Computed values

We ran rev-vdW-DF2//r2SCAN+rVV10 on the reaction F(g) → F(surface) on copper (111) surface, bare before adsorption, with 18.2 × 10¹⁴ F atoms/cm² adsorbed (0.66 nm² cell) (remark: r2SCAN+rVV10 missed its lab check; a rebuilt layer, which a real surface needn't reach) and found that its mean reaction energy (from zero up to this coverage) is -3.70 eV.
When the reaction O(surface) + Br2(g) → 2 Br(surface) + 1/2 O2(g) on initially bare monoclinic HfO2(-111), after replacing 1.5 O per nm² by 2 Br each (1.31 nm² cell) is calculated with rev-vdW-DF2//r2SCAN+rVV10 (remark: not checked against measurements), the mean reaction energy (from zero up to this coverage) is -0.47 eV.
We ran rev-vdW-DF2//r2SCAN+rVV10 on the reaction 1/2 Br2(g) → Br(surface) on initially clean Si(100)-p(2×2) with buckled dimers after adsorption of 1.7 Br atoms per nm² (1.18 nm² cell) (remark: r2SCAN+rVV10 missed its lab check on metals) and found that its mean reaction energy (from zero up to this coverage) is -2.25 eV.
We ran RPBE//r2SCAN+rVV10 on the reaction H2O(g) → O(surface) + H2(g) on aluminum (110) surface, bare before adsorption, with 8.9 × 10¹⁴ O atoms/cm² adsorbed (0.90 nm² cell) (remark: r2SCAN+rVV10 missed its lab check; a rebuilt layer, which a real surface needn't reach) and found that its mean reaction energy (from zero up to this coverage) is -1.73 eV.
We ran HSE06//r2SCAN+rVV10 on the reaction HF(g) → HF(surface, split or whole) on AlN(10-10), with one F on each top Al and one H on each top N, after adsorbing 2.2 HF per nm² (0.93 nm² cell) (remark: not checked against measurements; a rebuilt layer, which a real surface needn't reach) and found that its mean reaction energy (from zero up to this coverage) is -0.84 eV and its mean reaction energy (from 1.1 per nm² up to this coverage) is -1.33 eV.
When the reaction HF(g) → HF(surface, split or whole) on alpha-cristobalite SiO$_2$(101) bearing 4.9 × 10¹⁴ F atoms/cm², after subsequent adsorption of 2.5 × 10¹⁴ HF molecules/cm² (1.63 nm² cell) is calculated with r2SCAN+rVV10 (remark: not checked against measurements; a rebuilt layer, which a real surface needn't reach), the mean reaction energy (from zero up to this coverage) is -0.61 eV and the mean reaction energy (from 1.2 per nm² up to this coverage) is -0.71 eV.